compound & space group & method & remark & ΔE_mix vs. P3̄m1 K₃AgCr₂O₈ and P3̄m1 K₃AgSe₂O₈ [meV per atom] \\
\hline
K₃AgCrSeO₈ & P3m1 & DFT-r2SCAN & doubtful: it includes the strain energy of another functional's geometry & 0.130 \\